First-principles data

PaCuPO [P4/nmm] was studied in DFT-r2SCAN, where its net magnetization equals 0.22 μB/atom. Fe<sub>4</sub>NiPt [Pmmm] was studied in DFT-r2SCAN, where its interband imaginary permittivity ε″ at 3 eV equals 14 and its interband imaginary permittivity ε″ at 5 eV equals 6.3. Within r2SCAN+U, CaBi<sub>2</sub>MnO<sub>6</sub> [R3] is found to have a volume per atom of 13.4 Å^3/atom. Within DFT-r2SCAN, Ca<sub>2</sub>Pd<sub>2</sub>Sn<sub>3</sub> [C2/m] is found to have an elastic modulus c<sub>11</sub> of 105 GPa, an elastic modulus c<sub>12</sub> of 44.2 GPa, an elastic modulus c<sub>13</sub> of 45.5 GPa, an elastic modulus c<sub>22</sub> of 117 GPa, an elastic modulus c<sub>23</sub> of 67.0 GPa and an elastic modulus c<sub>33</sub> of 99.0 GPa. ScCmSe<sub>3</sub> [Cmcm] was studied in r2SCAN shifted to the HSE06 gap, where its refractive index at 589 nm for light polarized along a equals 3.44, its refractive index n along [010] at λ = 589 nm equals 3.42 and its refractive index at 589 nm for light polarized along c equals 3.40. Within r2SCAN+U+rVV10, CuNiI<sub>4</sub> [C2] is found to have an unsigned quadrupole coupling constant (QCC) of Ni of 20.9 MHz and a highest nuclear quadrupole resonance frequency of nickel of 11.2 MHz. Within DFT-r2SCAN, Ag<sub>8</sub>Cr<sub>3</sub>O<sub>12</sub>I<sub>2</sub> [P6<sub>3</sub>/m] is found to have an Ag 4d orbital occupancy per atom of 9.8, a centroid of the occupied Ag 4d PDOS (E<sub>VBM</sub> = 0) of -2.31 eV, a Cr 3d orbital occupancy per atom of 3.9, a centroid of the occupied Cr 3d PDOS (E<sub>VBM</sub> = 0) of -4.77 eV, an I 5p orbital occupancy per atom of 5.3 and a centroid of the occupied I 5p PDOS (E<sub>VBM</sub> = 0) of -2.51 eV. Within r2SCAN+rVV10, Np<sub>2</sub>Cl<sub>8</sub>F [P-1] is found to have a volume per atom of 28.5 Å^3/atom.